We ran r2SCAN+rVV10 on Mg3PN [Imma, no. 74] and found that its mass per unit volume is 2.74 g/cm^3, its E_hull (compound itself excluded from the hull) is -31 meV per atom and its cohesive energy per atom is 3.69 eV per atom.